First-principles data

With GFN1-xTB (tight binding), we obtain for Si2GeSn (space group P3m1) (-3% biaxial strain in the (0001) plane) an elastic strain energy of 19.26 meV/atom and a half-trace of the in-plane stress tensor (compression negative) of -4.120 GPa.

With PET-MAD-S 1.6 (machine-learned potential), we obtain for δ-WN (space group P-6m2) (+2.4% biaxial strain in the (0001) plane) an elastic strain energy of 17.73 meV/atom and a half-trace of the in-plane stress tensor (compression negative) of 11.23 GPa.

Calculations on ordered Ga₀.₅Al₀.₅As₀.₅P₀.₅ (space group Cm) (+3% uniaxial strain along [100], other dimensions held) with PET-OMat-S (machine-learned potential) yield an elastic strain energy of 8.126 meV/atom and a uniaxial tensile stress (negative in compression) of 3.829 GPa.

With r²SCAN, we obtain for Sn₃S₂Se (space group P-3m1) (-0.5% uniaxial strain along [11-20]) an elastic strain energy of 0.132 meV/atom and a uniaxial tensile stress (negative in compression) of -0.327 GPa.